First-principles data

InSiPS in R3m, No. 160 was studied in HSE06 hybrid DFT, where its HSE06 conduction-band complexity factor equals 7.3, its m_e* (HSE06, lightest direction) equals 0.27 m₀, its HSE06 conduction-band effective mass in the heavy-mass direction equals 1.46 m₀, its min[E_CB2(k) − E_CB1(k)] for k near the CBM (HSE06) equals 0.73 eV, its assured N_v*K* for electrons (HSE06) equals 6.4 and its assured HSE06 electron DOS effective mass equals 1.26 m₀.

Mg3GeTe in P3m1, No. 156 was studied in HSE06 hybrid DFT, where its HSE06 conduction-band complexity factor equals 2.8, its m_e* (HSE06, lightest direction) equals 0.23 m₀, its HSE06 conduction-band effective mass in the heavy-mass direction equals 0.32 m₀, its min[E_CB2(k) − E_CB1(k)] for k near the CBM (HSE06) equals 0.77 eV, its assured N_v*K* for electrons (HSE06) equals 2 and its assured HSE06 electron DOS effective mass equals 0.47 m₀.

Within HSE06 hybrid DFT, NaLi2YP2 in P-3m1, No. 164 is found to have a HSE06 conduction-band complexity factor of 4.3, a m_e* (HSE06, lightest direction) of 0.40 m₀, a HSE06 conduction-band effective mass in the heavy-mass direction of 0.76 m₀, a min[E_CB2(k) − E_CB1(k)] for k near the CBM (HSE06) of 2 eV, an assured N_v*K* for electrons (HSE06) of 4.3 and an assured HSE06 electron DOS effective mass of 1.26 m₀.

Within HSE06 hybrid DFT, MgAs2Cl2 in R-3m is found to have a HSE06 conduction-band complexity factor of 20.6, a m_e* (HSE06, lightest direction) of 0.24 m₀, a HSE06 conduction-band effective mass in the heavy-mass direction of 6.96 m₀, a min[E_CB2(k) − E_CB1(k)] for k near the CBM (HSE06) of 1.44 eV, an assured N_v*K* for electrons (HSE06) of 20.6 and an assured HSE06 electron DOS effective mass of 2.62 m₀.

Within HSE06 hybrid DFT, RbYTe2 in P63/mmc, No. 194 is found to have a HSE06 conduction-band complexity factor of 4.1, a m_e* (HSE06, lightest direction) of 0.46 m₀, a HSE06 conduction-band effective mass in the heavy-mass direction of 0.70 m₀, a min[E_CB2(k) − E_CB1(k)] for k near the CBM (HSE06) of 0.13 eV, an assured N_v*K* for electrons (HSE06) of 4.1 and an assured HSE06 electron DOS effective mass of 1.32 m₀.

Within HSE06 hybrid DFT, TlAlF6 in Fm-3m, No. 225 is found to have a HSE06 conduction-band complexity factor of 1, a m_e* (HSE06, lightest direction) of 0.57 m₀, a HSE06 conduction-band effective mass in the heavy-mass direction of 0.57 m₀, an assured N_v*K* for electrons (HSE06) of 1 and an assured HSE06 electron DOS effective mass of 0.55 m₀.

Cd2GaF7 in P21/c, No. 14 was studied in HSE06 hybrid DFT, where its HSE06 conduction-band complexity factor equals 1, its m_e* (HSE06, lightest direction) equals 0.42 m₀, its HSE06 conduction-band effective mass in the heavy-mass direction equals 0.44 m₀, its min[E_CB2(k) − E_CB1(k)] for k near the CBM (HSE06) equals 1.58 eV, its assured N_v*K* for electrons (HSE06) equals 1 and its assured HSE06 electron DOS effective mass equals 0.43 m₀.